{"formula": "MoSi₆W₂", "sg": "Immm", "case": "(001)-oriented surface, slab thickness = 19.4 Å", "xc": "DFT-PBE", "avg. NN distance r_NN [Å]": 2.591, "distance between the top and bottom atomic planes of the slab [Å]": 17.67, "minimum atomic pair distance r_min [Å]": 2.529}